{"compound": "NaLi₂F₃", "space_group": "Immm, no. 71", "method": "DFT-PBEsol", "longest Na–X distance (X = first-shell neighbor) [angstrom]": 2.230}
{"compound": "Na2AgCuO4", "space_group": "Amm2", "system": "+1% biaxial strain in the (100) plane", "method": "DFT-PBE", "longest Na–X distance (X = first-shell neighbor) [angstrom]": 2.628, "out-of-plane strain normal to (100) [%]": -0.206}
{"compound": "Na₂FeO₃", "space_group": "Cmc2₁, no. 36", "system": "under biaxial strain of +1% in the (001) plane", "method": "DFT-PBEsol", "longest Na–X distance (X = first-shell neighbor) [angstrom]": 2.394, "out-of-plane strain normal to (001) [%]": -1.110}
{"compound": "Na₄CuPdF₈", "space_group": "P1̄, no. 2", "system": "under biaxial strain of +0.8% in the (100) plane", "method": "DFT (r2SCAN)", "longest Na–X distance (X = first-shell neighbor) [angstrom]": 2.694}
{"compound": "orthorhombic perovskite NaTaO₃", "space_group": "Pnma, no. 62", "method": "DFT-PBEsol", "longest Na–X distance (X = first-shell neighbor) [angstrom]": 2.728}
{"compound": "honeycomb Na₂IrO₃", "system": "under biaxial strain of -1.5% in the (001) plane", "method": "DFT-PBE", "longest Na–X distance (X = first-shell neighbor) [angstrom]": 2.505, "out-of-plane strain normal to (001) [%]": 1.114}
{"compound": "NaFeO2", "space_group": "C2/m", "system": "+0.5% biaxial strain in the (100) plane", "method": "DFT-PBE", "longest Na–X distance (X = first-shell neighbor) [angstrom]": 2.415, "out-of-plane strain normal to (100) [%]": -0.345}
{"compound": "NaYZr₂O₆", "space_group": "Amm2, no. 38", "system": "P = 3 GPa", "method": "DFT-PBE", "longest Na–X distance (X = first-shell neighbor) [angstrom]": 2.412, "relative volume change [%]": -2.338}